First-principles data

According to DFT-PBEsol, Si-site As at the symmetric tilt grain boundary with (112) boundary plane and [1-10] tilt axis in C11b MoSi2 (1 solute atom per 0.82 nm²) (remark: not checked against measurements; the solute relaxes over 1 Å off that site) has a segregation energy from a substitutional site in bulk MoSi2 (negative if bound) (most stable site) of -0.66 eV.